Formula & Case & Functional & Closest nickel–tellurium distance, charge state 0 [Å] & Ni off-site displacement, q = 0 [Å] & Closest nickel–tellurium distance, charge state -1 [Å] & Ni off-site displacement, q = -1 [Å] \\
\hline
zinc-blende ZnTe & nickel at the zinc position (Ni_Zn) & HSE06 hybrid DFT & 2.58 & 0.11 & 2.55 & 0.05 \\